First-principles data

With v2-sregTM, we obtain for cobalt iridium germanide (CoIr3Ge2) (P-6m2, no. 187) a mean density of states in a window of roughly ±0.2 eV centred on E_F of 0.606 states/eV per atom.

With GGA-PBEsol, we obtain for Pd2Si (I4/mmm, no. 139) (strained +2.25% in shear between [100] and [001]) a mean density of states in a window of roughly ±0.2 eV centred on E_F of 0.351 states/eV per atom, a strain energy of 1.559 meV per atom and a shear stress σ_s of 1.600 GPa.

With r²SCAN+D3(BJ), we obtain for Al5PAs4 (R-3m) (+1.2% uniaxial strain along [0001]) a mean density of states in a window of roughly ±0.2 eV centred on E_F of 0.311 states/eV per atom.

With HSE, we obtain for MoS2Se4Sn2 (P3m1, no. 156) (pressure: 6 GPa) a mean density of states in a window of roughly ±0.2 eV centred on E_F of 0.079 states/eV per atom.

With LDA, we obtain for W3Mo4 (I4/mmm) (remark: doubtful) a mean density of states in a window of roughly ±0.2 eV centred on E_F of 0.522 states/eV per atom.

With SOGGA, we obtain for the Mn-Fe-Pd-Ni compound Mn2FePdNi2 (P3m1, no. 156) a mean density of states in a window of roughly ±0.2 eV centred on E_F of 1.175 states/eV per atom, a spin polarization near the Fermi level of -16.66 % and a largest local spin magnetic moment μ_spin of 3.276 μ_B.

With r²SCAN+SOC, we obtain for Y2PbSi (Amm2) a mean density of states in a window of roughly ±0.2 eV centred on E_F of 0.489 states/eV per atom and a Fermi-surface average of v_F of 4.760 10⁵ m/s.

Calculations on the Fe-Pd compound Fe5Pd (P-3m1, no. 164) with r²SCAN yield a mean density of states in a window of roughly ±0.2 eV centred on E_F of 0.701 states/eV per atom, a spin polarization near the Fermi level of -62.09 % and a largest local spin magnetic moment μ_spin of 3.021 μ_B.

With GGA-PBEsol, we obtain for titanium niobium carbide (Ti5NbC3) (P31m, no. 157) a mean density of states in a window of roughly ±0.2 eV centred on E_F of 0.867 states/eV per atom, an elastic modulus C11 of 355.5 GPa, an elastic modulus C12 of 61.88 GPa, an elastic modulus C13 of 63.38 GPa, an elastic modulus C33 of 288.7 GPa and an elastic modulus C44 of 9.39 GPa.

Calculations on LaCo (P63/mmc) (-0.5% biaxial strain in the (0001) plane) with LDA yield a mean density of states in a window of roughly ±0.2 eV centred on E_F of 0.778 states/eV per atom, a Fermi-surface average of v_F of 3.400 10⁵ m/s, a spin polarization near the Fermi level of -11.16 %, a largest local spin magnetic moment μ_spin of 0.571 μ_B, a strain energy of -13.28 meV per atom and a mean in-plane stress σ_∥ (positive = tensile) of -0.578 GPa.

Calculations on Ge5Nb2SiTa (C2, no. 5) ((001) plane strained biaxially by +2.4%) with HSE03+SOC yield a mean density of states in a window of roughly ±0.2 eV centred on E_F of 0.333 states/eV per atom.

With MS-PBEl, we obtain for C2Hf2NV (Imm2, no. 44) (at the lattice parameters of Hf2NbC2N) a mean density of states in a window of roughly ±0.2 eV centred on E_F of 0.428 states/eV per atom.